At the r2SCAN level, monoclinic La2RuAu (space group P2/m) shows an absorption of a small sphere in water (400 to 700 nm) of 14 μm²/μm³ and an absorption of a small sphere in water (700 to 1350 nm) of 4.1 μm²/μm³.
At the r2SCAN level, hexagonal Sr4Zn2GaSi5 (space group P-6m2) shows an absorption of a small sphere in water (400 to 700 nm) of 13 μm²/μm³ and an absorption of a small sphere in water (700 to 1350 nm) of 8.9 μm²/μm³.
According to r2SCAN, BaAg2Au3 (space group Cmcm) has an absorption of a small sphere in water (400 to 700 nm) of 27 μm²/μm³ and an absorption of a small sphere in water (700 to 1350 nm) of 5.0 μm²/μm³.
At the r2SCAN level, tetragonal HfTaAl2 (space group P4/mmm) shows an absorption of a small sphere in water (400 to 700 nm) of 17 μm²/μm³ and an absorption of a small sphere in water (700 to 1350 nm) of 5.3 μm²/μm³.
At the r2SCAN level, AgSnSe2 (space group R-3m) shows an absorption of a small sphere in water (400 to 700 nm) of 12 μm²/μm³ and an absorption of a small sphere in water (700 to 1350 nm) of 9.1 μm²/μm³.
According to r2SCAN, Mg5In3 (space group Cmmm) has an absorption of a small sphere in water (400 to 700 nm) of 5.9 μm²/μm³ and an absorption of a small sphere in water (700 to 1350 nm) of 2.1 μm²/μm³.
According to r2SCAN, tetragonal BaAg3In4 (space group P4/mmm) has an absorption of a small sphere in water (400 to 700 nm) of 18 μm²/μm³ and an absorption of a small sphere in water (700 to 1350 nm) of 3.1 μm²/μm³.
According to r2SCAN, tetragonal ScMg2TiCu4 (space group P4/mmm) has an absorption of a small sphere in water (400 to 700 nm) of 22 μm²/μm³ and an absorption of a small sphere in water (700 to 1350 nm) of 7.2 μm²/μm³.
At the r2SCAN level, trigonal NiIrSn2 (space group P-3m1) shows an absorption of a small sphere in water (400 to 700 nm) of 18 μm²/μm³ and an absorption of a small sphere in water (700 to 1350 nm) of 6.8 μm²/μm³.
At the r2SCAN level, orthorhombic SrAu2In2 (space group Pnma) shows an absorption of a small sphere in water (400 to 700 nm) of 25 μm²/μm³ and an absorption of a small sphere in water (700 to 1350 nm) of 4.1 μm²/μm³.
At the r2SCAN level, tetragonal Sc4TiPt5 (space group P4/mmm) shows an absorption of a small sphere in water (400 to 700 nm) of 29 μm²/μm³ and an absorption of a small sphere in water (700 to 1350 nm) of 4.9 μm²/μm³.
According to r2SCAN, tetragonal MnCo3Ga4 (space group P4/mmm) has an absorption of a small sphere in water (400 to 700 nm) of 16 μm²/μm³ and an absorption of a small sphere in water (700 to 1350 nm) of 6.3 μm²/μm³.
According to r2SCAN, hexagonal MnIrSi (space group P-62m) has an absorption of a small sphere in water (400 to 700 nm) of 14 μm²/μm³ and an absorption of a small sphere in water (700 to 1350 nm) of 4.5 μm²/μm³.
According to r2SCAN, tetragonal La4PdZn3 (space group P4/mmm) has an absorption of a small sphere in water (400 to 700 nm) of 21 μm²/μm³ and an absorption of a small sphere in water (700 to 1350 nm) of 5.6 μm²/μm³.
According to r2SCAN, tetragonal Hf8Rh3Ag (space group P4/mmm) has an absorption of a small sphere in water (400 to 700 nm) of 13 μm²/μm³ and an absorption of a small sphere in water (700 to 1350 nm) of 5.7 μm²/μm³.
At the r2SCAN level, tetragonal TmRh2Si2 (space group I4/mmm) shows an absorption of a small sphere in water (400 to 700 nm) of 22 μm²/μm³ and an absorption of a small sphere in water (700 to 1350 nm) of 4.8 μm²/μm³.